ScAs(100) contact on BaCu4S3(010) | r²SCAN+rVV10 with HSE06 band edges (remark: this method failed a lab check: a barrier's change between two metals on one substrate) | barrier height ΦBn: 0.0800 eV | barrier height ΦBp: 0.786 eV
Mg(0001)/single-layer Bi2Se3 | r²SCAN+rVV10 (remark: the sheet didn't stay whole) | rigid work of separation: 1.84 J m-2 | interfacial spacing: 2.19 Å | work function Φ of the contact: 3.85 eV | ΔE_vac on adding the sheet: 0.838 eV
Ga2AsP(001) [zincblende (100)]/Gd3BiO3(100) interface | r²SCAN+rVV10 | interfacial work of separation: 1.07 J m-2 | minimum atom–atom distance between film and substrate: 1.92 Å | interface dipole potential step ΔV: 1.42 eV
BiOCl/MgPSe3 bilayer | HSE06 with r²SCAN's spin-orbit shift | theoretical energy gap of MgPSe3: 3.04 eV | theoretical energy gap of BiOCl: 3.51 eV
Ag3AsS3(11-20)/InSe(0001) [P63/mmc] interface | r²SCAN+rVV10 | interfacial work of separation: 0.266 J m-2 | minimum atom–atom distance between film and substrate: 2.72 Å | interface dipole potential step ΔV: 0.642 eV
PtSi(101)/YCu5(10-10) interface | r²SCAN+rVV10 | interfacial work of separation: 3.21 J m-2 | minimum atom–atom distance between film and substrate: 2.42 Å | contact potential: 1.70 eV
Rb2S3(100)/CuGaS2(110) interface | r²SCAN+rVV10 | interfacial work of separation: 0.774 J m-2 | minimum atom–atom distance between film and substrate: 2.34 Å | interface dipole potential step ΔV: -1.32 eV
KZnF3(110)/RbLuS2(10-14) heterojunction | r²SCAN+rVV10 with HSE06 band edges | Ev(KZnF3) - Ev(RbLuS2): -4.21 eV | Ec(KZnF3) - Ec(RbLuS2): -1.07 eV
R-3 NaBiO3(0001) on Pnma YScO3(110) | r²SCAN+rVV10 | interfacial work of separation: 1.03 J m-2 | minimum atom–atom distance between film and substrate: 2.18 Å | interface dipole potential step ΔV: -1.05 eV
Si0.71875Ge0.28125/Si0.96875Ge0.03125 heterojunction grown on Ge(110) | HSE06 + SOC | Ec(Si0.96875Ge0.03125) - Ec(Si0.71875Ge0.28125): -0.152 eV | Ev(Si0.71875Ge0.28125) - Ev(Si0.96875Ge0.03125): 0.113 eV | theoretical energy gap of Si0.71875Ge0.28125: 0.848 eV | theoretical energy gap of Si0.96875Ge0.03125: 0.809 eV
Nb6C5(021) contact on AgGaSe2(101) | r²SCAN+rVV10 with HSE06 band edges (remark: this method failed a lab check: a barrier's change between two metals on one substrate) | barrier height ΦBn: -0.0319 eV | barrier height ΦBp: 1.42 eV
SrIn2P2(10-12)/tetragonal BaTiO3(100) interface, lattice match 2 | r²SCAN+rVV10 | interfacial work of separation: 1.33 J m-2 | minimum atom–atom distance between film and substrate: 1.73 Å | interface dipole potential step ΔV: 0.166 eV
Na(111) contact on Na3P(10-10), lattice match 3 | r²SCAN+rVV10 with HSE06 band edges (remark: this method failed a lab check: a barrier's change between two metals on one substrate) | barrier height ΦBn: -0.230 eV | barrier height ΦBp: 1.39 eV
R-3c Fe2O3(01-12) on Fd-3m Si(110) | r²SCAN+rVV10 with HSE06 band edges | Ev(Fe2O3) - Ev(Si): -1.94 eV | Ec(Fe2O3) - Ec(Si): 0.385 eV
CaTi2O4(001) contact on MgO(100) | r²SCAN+rVV10 with HSE06 band edges (remark: this method failed a lab check: a barrier's change between two metals on one substrate) | barrier height ΦBn: 2.24 eV | barrier height ΦBp: 4.46 eV
MgSe(100)/LaN(100) heterojunction, lattice match 2 | r²SCAN+rVV10 with HSE06 band edges | Ev(MgSe) - Ev(LaN): -0.893 eV | Ec(MgSe) - Ec(LaN): 1.00 eV
Ta2Se3(10-1) contact on BaSiF6(10-10) | r²SCAN+rVV10 with HSE06 band edges (remark: this method failed a lab check: a barrier's change between two metals on one substrate) | barrier height ΦBn: 4.04 eV | barrier height ΦBp: 6.27 eV
Cr(110) on a CaZrO3(001) substrate | r²SCAN+rVV10 with HSE06 band edges | barrier height ΦBn: 0.901 eV
Cs2GeF6(111)/Pd3P2S8(0001) heterojunction | r²SCAN+rVV10 with HSE06 band edges | Ev(Cs2GeF6) - Ev(Pd3P2S8): -2.33 eV | Ec(Cs2GeF6) - Ec(Pd3P2S8): 3.94 eV
Fe2B(101)/BeS(110) interface | r²SCAN+rVV10 | minimum atom–atom distance between film and substrate: 2.08 Å | interface dipole potential step ΔV: -0.528 eV
FeP2(010)/CuGaSe2(103) heterojunction | r²SCAN+rVV10 with HSE06 band edges | Ev(FeP2) - Ev(CuGaSe2): -0.535 eV | Ec(FeP2) - Ec(CuGaSe2): -0.284 eV
Ti5Al2C3(0001)/Sb2Te3(0001) interface | r²SCAN+rVV10 | minimum atom–atom distance between film and substrate: 2.63 Å | interface dipole potential step ΔV: 0.459 eV
Sc2Te3(001)/BaSnO3(110) interface | r²SCAN+rVV10 | interfacial work of separation: 1.39 J m-2 | minimum atom–atom distance between film and substrate: 1.98 Å | interface dipole potential step ΔV: 0.515 eV
ZnTe(110)/Ba3SiO5(112) heterojunction | r²SCAN+rVV10 with HSE06 band edges | Ev(ZnTe) - Ev(Ba3SiO5): -0.207 eV | Ec(ZnTe) - Ec(Ba3SiO5): -3.11 eV
AgI(110)/hexagonal BN(0001) heterojunction | r²SCAN+rVV10 with HSE06 band edges | Ev(AgI) - Ev(BN): 0.502 eV | Ec(AgI) - Ec(BN): -2.74 eV
RbSmS2(0001)/SrS(100) interface | r²SCAN+rVV10 | interfacial work of separation: 0.164 J m-2 | minimum atom–atom distance between film and substrate: 3.51 Å | interface dipole potential step ΔV: -0.196 eV
YSi(111)/cubic SrZrO3(110) interface, lattice match 3 | r²SCAN+rVV10 | minimum atom–atom distance between film and substrate: 2.13 Å | interface dipole potential step ΔV: 1.01 eV
Al3CuY2 [R-3m, No. 166] | r2SCAN | first-step mass gain due to Al uptake: 10.0 %
calcite calcium carbonate | r²SCAN+rVV10 | net magnetic moment μ: 0.00 μB per atom
Pnma Ni2Si(001) on P-4m2 InGaSb2(112) [zincblende (110)] | r²SCAN+rVV10 | minimum atom–atom distance between film and substrate: 2.47 Å | interface dipole potential step ΔV: 0.239 eV
V(100) contact on AlGa3N4(010) [wurtzite (11-20)] | r²SCAN+rVV10 with HSE06 band edges (remark: this method failed a lab check: a barrier's change between two metals on one substrate) | barrier height ΦBn: 1.12 eV | barrier height ΦBp: 2.62 eV
Cmcm Pd3S(110) on Pnnm OsSb2(010), fit 4 | r²SCAN+rVV10 | minimum atom–atom distance between film and substrate: 2.50 Å | interface dipole potential step ΔV: 0.246 eV